DFT results

Compound  Symmetry  Method  Remark  Largest atomic moment [μB]  Magnetisation [T]  Size of the spin polarisation at Fermi level [%]  Lead of parallel spins over the best other order [meV per magnetic atom]
ZrSc2As2  No. 127  DFT (r2SCAN)  the magnetic order is undecided  0.19  0.00  0.0  -1